Simulation summary

OH-terminated α-cristobalite SiO2(101) bearing 4.9 single Si–OH groups per square nanometer, O atom (in C2H7HfO3Zn; bonded to H, Hf and Zn) of the adsorbed product of the step Hf-O-H* + ZnEt2 → Hf-O-ZnEt* + C2H6 (earlier: HfCl4 binds at O-H and loses Cl as HCl, then H2O replaces the grafted group's Cl with OH, releasing HCl (three times)), coverage 0.61 per nm²
functional: PBEsol ΔSCF on r2SCAN+rVV10 geometries
remark: its lab check passed, but had no case like this; the product may have lower forms
EB(O 1s) (adsorbate-free surface E_vac = 0, calibrated to one experimental line): 537.90 eV
binding energy offset of the oxygen 1s photoemission peak from the substrate's own peak: -0.04 eV

gas-phase dissociation GaMe2(acac)⁻ → GaMe(acac) + CH3⁻, acac: acetylacetonato
functional: ωB97M-V//ωB97X-D3(BJ)
remark: not checked against measurements
dissociation energy (T = 0 K): 3.67 eV

[Hf(C3H2O4)(OH)2(H2O)4](aq), dodecahedral, singlet, ligand bound by 2 carboxyl O; ligand, in any protonation state: malonate
functional: B3LYP-D4/C-PCM with 12 explicit outer waters
mean Hf–O_carboxyl distance: 2.167 Å
d_avg(Hf–OH): 2.101 Å
mean Hf–O(aqua) distance: 2.341 Å
number of hydrogen bonds donated to outer-sphere water molecules: 9
number of HOH···solute hydrogen bonds from the outer waters: 8

a-InGaZnO (In:Ga:Zn = 4:2:3), O atom (bonded to 2 In, 1 Ga and 1 Zn; 3.55 Å from the defect) at an O vacancy holding one H (charge -1; as H on metal; the missing O was bonded to 2 In and 2 Ga; nearest metals In at 1.5 Å, Zn at 1.7 Å, In at 2.3 Å, Ga at 2.8 Å and Ga at 3.7 Å)
functional: DFT (r2SCAN)
remark: not checked against measurements; a learned potential made the glass; metals trap two of the electrons, and in HSE06 such forms are almost never as stable as charge +1; without the cell's charged background, about 0.2 eV higher per unit of positive charge; with the core hole its sign may differ
O 1s binding energy shift in the initial-state approximation, relative to the O mean in the pristine film: 0.00 eV
initial-state O 1s core-level binding energy shift relative to the same atom in the defect-free structure: -0.11 eV

the reaction Co(NO)* → Co* + NO* on Co/Si-terminated CoSi(100) precovered with 15.4 Si per nm², 1.17 nm² cell
functional: harmonic transition-state theory on RPBE//rev-vdW-DF2
remark: the surface itself rearranges; the program warned about an electronic state; the layer rearranges into a higher form than its reference, and a lower one may exist
log10 kf(200 °C) in s⁻¹: 4.5
log10 kf(300 °C) in s⁻¹: 6.1
log10 kf(400 °C) in s⁻¹: 7.1

a-InGaZnO (In:Ga:Zn = 1:1:4), Ga atom (bonded to 4 O at 1.82 to 1.87 Å) (the highest in coupling of 3 such), defect-free, quenched sample 2
functional: DFT (r2SCAN)
remark: such values missed their lab check; a learned potential made the glass
⁷¹Ga quadrupolar coupling constant C_Q: 16.7 MHz
asymmetry parameter η of the electric field gradient tensor: 0.60

InSb (space group F-43m, no. 216), CTB on (111), a rotation twin, under 3% tensile strain along the plane's normal, counting the work against that constant stress
functional: PBEsol on r2SCAN geometries
remark: not checked against measurements
fault energy per unit area: 15.0 mJ/m²

NH2/OH/NH-terminated amorphous Si2N2O (1.7, 3.4 and 3.4 groups/nm², respectively), reaction O-H* + Si3H8 → O-SiH(SiH3)2* + H2, 1.18 nm² cell
functional: ωB97M-V//r2SCAN+rVV10
remark: r2SCAN+rVV10 missed its lab check on barriers; its edge-sharing tetrahedra may be unusually reactive; one patch of a glass that a learned potential made; the slab has a lower form
surface reaction barrier starting from the adsorbed state: 1.61 eV
apparent barrier (transition state vs. separated reactants): 0.92 eV

Mo (space group Im-3m), randomly placed interstitial N atoms, 12.0 per 100 lattice sites
functional: DFT (PBEsol)
RMS atomic displacement from lattice sites: 0.22 Å
largest principal strain against the perfect crystal at equal volume (in any cell, uncertain by up to 2 points): 2.0 %
mean number of molybdenum neighbours around an interstitial: 6

IrAl (space group Pm-3m), Al on Ir's site at the antiphase boundary on (110), with a shift of 1/2[1-11], after sliding sideways from the ideal structure
functional: PBEsol on r2SCAN geometries
remark: not checked against measurements
E_seg at the site nearest the fault plane, negative for binding: -0.941 eV

gas-phase reaction InMe3(PMe3) → InMe3 + PMe3
functional: ωB97M(2)//PBE0-D3(BJ)
remark: this method missed its lab check
bond strength as the dissociation enthalpy at T = 298 K: 68.8 kJ mol⁻¹

Al(Me-amd)(CH3) adsorbed on Al-terminated θ-CuAl2(001) precovered with 8.2 N per nm², 1.46 nm² cell, Me-amd: N,N'-dimethylacetamidinate
functional: r2SCAN+rVV10//rev-vdW-DF2
remark: the same calculation in rev-vdW-DF2 missed its lab check on clean surfaces; the surface itself rearranges; the search may have missed a lower arrangement of the layer; may include a further rebuilding of the surface; it binds differently on the clean surface
ΔΔE_ads vs. clean surface (positive = weaker binding): -1.28 eV